Computed values

| crystal | system | functional | remark | RA_doped − RA_clean [fΩ m²] | specific resistance (resistance × area) [fΩ m²] | mean probability of electron backscattering at the interface [%] | area-normalized Landauer conductance [×10¹⁵ S/m²] |
|---|---|---|---|---|---|---|---|
| Ru-doped Σ9 (221)[1-10] symmetric tilt grain boundary in fcc Cu | substituting for Cu, 1.3 solute atoms per nm² | r2SCAN + Landauer transport | this method missed its lab check on pure metals' clean boundaries; the solute hardly binds there; the solute's site lies off the boundary plane; may not be converged | 0.173 | 0.422 | 32.5 | 0.7691 |